* m-HfO$_{2}$, zirconium on the hafnium site paired with aluminum on the hafnium site: HSE06 (remark: the host may rearrange around Al_Hf–Zr_Hf(+1)) magnetic moment (q = +1) 2 Bohr magnetons